Calculated properties

## 1T-TaS2 in P-3m1, P substituting for S, 1 in 18
DFT-LDA results
DOS within ~0.4 eV of E_F: 0.451 states/eV per atom